Crystal	Space group	Theory	Result
monoclinic PdC10N2H10I2	C2/m, No. 12	r2SCAN+rVV10	mean Bader basin volume (N) 11.6 Å³; mean Bader basin volume (H) 6.6 Å³; mean Bader basin volume (Pd) 21.4 Å³; mean Bader basin volume (C) 10.8 Å³; mean Bader basin volume (I) 49.1 Å³
NbVC2	R-3m	DFT (r2SCAN)	mean Bader basin volume (Nb) 10.4 Å³; mean Bader basin volume (V) 7.8 Å³; mean Bader basin volume (C) 11.2 Å³